{"formula": "Cd3NCl2I", "sg": "No. 6", "xc": "HSE06 hybrid DFT", "CBM effective mass [m₀]": 0.23}
{"formula": "ordered Mg0.5Cd0.5GeP2", "sg": "No. 82", "xc": "r2SCAN meta-GGA", "remark": "doubtful", "CBM effective mass [m₀]": 0.25}